Q: What does r2SCAN meta-GGA give for MgHgCdS3 (P3m1)?
A: The E_form is -0.87 eV per atom.